We ran MACE-MPA-0 (machine-learned potential) on TiWCo$_{4}$ (F$\bar{4}$3m, No. 216) and found that its atomic volume is 12.2 A^3/atom. When InBAl$_{2}$As$_{4}$ (Pm, No. 6) (under uniaxial strain of -2.4% in the [100] direction) is calculated with rev-vdW-DF2, the hole effective mass (harmonic mean over directions) is 0.176 m0.